Compound & System & Theory & Remark & Transition level below conduction band (+2/0) [eV] & Transition level below conduction band (+2/0, after any downhill hop at each charge) [eV] \\
\hline
an O vacancy in amorphous InGaZnO4 & mean over 7 sites with 2 Ga + 1 Zn around the O site & HSE & a learned potential made the glass; not checked against measurements; the RPA puts such levels lower in energy; some of its traps are shallow in r2SCAN, and may ionise in a larger cell & -0.33 & -0.29 \\